Calculated properties

1. Ca3Ag3PBi2 [P-6]: DFT-LDA bulk modulus B 67 GPa
2. cubic CsGeBr3 [Pm-3m]: MACE-MPA-0 (machine-learned potential) bulk modulus B 23 GPa
3. ordered Ge$_{1.5}$Si$_{0.5}$C [P6$_{3}$/mmc]: DFT (PBEsol) bulk modulus B 104 GPa
4. C$_{4}$Mo$_{3}$Ti [C2/m]: PET-OMAD-S (machine-learned potential) bulk modulus B 307 GPa
5. AsBr2Ge2Rb [P-6m2, hexagonal]: DFT (r2SCAN) bulk modulus B 34 GPa
6. Mo$_{2}$Ti [I4/mmm]: EAM (force field) bulk modulus B 201 GPa
7. fcc Au: DFT (PBE) bulk modulus B 147 GPa; vs experiment: bulk modulus 173.2 GPa (298 K, isothermal)
8. BiO$_{3}$Ru [R3c]: CHGNet 0.3.0 (machine-learned potential) (remark: doubtful: it relaxed to a cell whose proportions differ from the given one's by over 8%) bulk modulus B 127 GPa